Computed values

CaPdIn in Pnma, neutral Ca vacancy defect by DFT-r2SCAN => net magnetic moment of the vacancy supercell relative to the pristine supercell 0.00 μ_B
CaAg$_{2}$Bi$_{2}$ in Cmcm, neutral Bi vacancy defect by r2SCAN+rVV10 => net magnetic moment of the vacancy supercell relative to the pristine supercell 0.00 μ_B
Rb2Ti4O9 in C2/m, neutral O vacancy by r2SCAN+U => net magnetic moment of the vacancy supercell relative to the pristine supercell 2 μ_B
ordered Sc$_{0.25}$Al$_{0.75}$N in Cm, neutral Al vacancy defect by DFT-r2SCAN => net magnetic moment of the vacancy supercell relative to the pristine supercell 3 μ_B
Sc5HfRh6 in Cmmm, neutral Hf vacancy by DFT-r2SCAN => net magnetic moment of the vacancy supercell relative to the pristine supercell 0.00 μ_B
FeCo6 in C2/m, neutral Co vacancy by DFT-r2SCAN => net magnetic moment of the vacancy supercell relative to the pristine supercell -1.83 μ_B
ordered GeTe$_{0.2}$Se$_{0.8}$ in R3m, neutral Ge vacancy defect by r2SCAN+rVV10 => net magnetic moment of the vacancy supercell relative to the pristine supercell 0.00 μ_B
CsPr$_{2}$Ag$_{3}$Te$_{5}$ in Cmcm, neutral Te vacancy defect by r2SCAN+rVV10 (remark: 4f moments left out) => net magnetic moment of the vacancy supercell relative to the pristine supercell 0.00 μ_B
Cu$_{3}$InTe$_{4}$ in P$\bar{4}$m2, neutral In vacancy defect by DFT-r2SCAN => net magnetic moment of the vacancy supercell relative to the pristine supercell 0.00 μ_B
Ca$_{2}$Hf$_{7}$O$_{16}$ in R$\bar{3}$, neutral O vacancy defect by DFT-r2SCAN => net magnetic moment of the vacancy supercell relative to the pristine supercell 0.00 μ_B
CaPtAl$_{2}$ in Cmcm, neutral Al vacancy defect by DFT-r2SCAN => net magnetic moment of the vacancy supercell relative to the pristine supercell 0.00 μ_B
Sc$_{3}$Zr$_{4}$N$_{8}$ in C2/m, neutral N vacancy defect by DFT-r2SCAN => net magnetic moment of the vacancy supercell relative to the pristine supercell 1.01 μ_B
chalcopyrite CuInSe2 in I-42d, neutral Cu vacancy by DFT-r2SCAN => net magnetic moment of the vacancy supercell relative to the pristine supercell 0.00 μ_B
MgAuZn$_{2}$ in I4/mmm, neutral Mg vacancy defect by DFT-PBEsol => net magnetic moment of the vacancy supercell relative to the pristine supercell 0.00 μ_B
ErAgTe$_{2}$ in P$\bar{4}$2$_{1}$m, neutral Te vacancy defect by r2SCAN+rVV10 (remark: 4f moments left out) => net magnetic moment of the vacancy supercell relative to the pristine supercell 0.00 μ_B
LaSnBi in Cmcm, neutral Bi vacancy by r2SCAN+rVV10 => net magnetic moment of the vacancy supercell relative to the pristine supercell 0.00 μ_B
ilmenite magnesium metastannate, neutral O vacancy defect by DFT-HSE06 => net magnetic moment of the vacancy supercell relative to the pristine supercell 0.00 μ_B
AgZnGaSe$_{3}$ in C222$_{1}$, neutral Zn vacancy defect by DFT-r2SCAN => net magnetic moment of the vacancy supercell relative to the pristine supercell 0.00 μ_B
sulvanite Cu$_{3}$NbTe$_{4}$ in P$\bar{4}$3m, neutral Te vacancy defect by r2SCAN+rVV10 => net magnetic moment of the vacancy supercell relative to the pristine supercell 0.00 μ_B
LaGaSe2 in Pm, neutral Ga vacancy by DFT-r2SCAN => net magnetic moment of the vacancy supercell relative to the pristine supercell 0.00 μ_B
LaSbTe in P4/nmm, neutral Te vacancy defect by r2SCAN+rVV10 => net magnetic moment of the vacancy supercell relative to the pristine supercell 0.00 μ_B
Y$_{3}$VCo$_{8}$ in R3m, neutral Y vacancy defect by DFT-r2SCAN => net magnetic moment of the vacancy supercell relative to the pristine supercell -1.81 μ_B
Tl$_{3}$GeTe$_{3}$ in P$\bar{1}$, neutral Tl vacancy defect by r2SCAN+rVV10 => net magnetic moment of the vacancy supercell relative to the pristine supercell 0.00 μ_B
Cd$_{2}$OS in I$\bar{4}$2d, neutral Cd vacancy defect by DFT-r2SCAN => net magnetic moment of the vacancy supercell relative to the pristine supercell 0.00 μ_B
ZnBeTe$_{2}$ in P$\bar{4}$m2, neutral Zn vacancy defect by DFT-r2SCAN => net magnetic moment of the vacancy supercell relative to the pristine supercell 0.00 μ_B
Hf5N4 in C2/m, neutral N vacancy by DFT-r2SCAN => net magnetic moment of the vacancy supercell relative to the pristine supercell 0.00 μ_B
Zr2TaC2 in Pmmm, neutral C vacancy by DFT-r2SCAN => net magnetic moment of the vacancy supercell relative to the pristine supercell 0.00 μ_B
CsAuSe$_{2}$ in P4/mbm, neutral Se vacancy defect by DFT-r2SCAN => net magnetic moment of the vacancy supercell relative to the pristine supercell 0.00 μ_B
BaRh$_{2}$Ge$_{4}$S$_{6}$ in Pbca, neutral Rh vacancy defect by DFT-r2SCAN => net magnetic moment of the vacancy supercell relative to the pristine supercell 1 μ_B
AgAlTeSe in I2$_{1}$2$_{1}$2$_{1}$, neutral Se vacancy defect by r2SCAN+rVV10 => net magnetic moment of the vacancy supercell relative to the pristine supercell 0.00 μ_B
SrLa3Ru in Pm-3m, neutral La vacancy by DFT-r2SCAN => net magnetic moment of the vacancy supercell relative to the pristine supercell 0.00 μ_B
Na$_{5}$GdMo$_{4}$O$_{16}$ in I4$_{1}$/a, neutral Mo vacancy defect by DFT-r2SCAN => net magnetic moment of the vacancy supercell relative to the pristine supercell -2 μ_B